DFT results

formula; space group; system; theory; remark; directionally averaged hole effective mass (harmonic mean) [m0]; strain-induced change in total energy [meV per atom]
AlPO4; P63mc; +2.4% biaxial strain in the (0001) plane; DFT (PBE); doubtful; 1.826; 13.04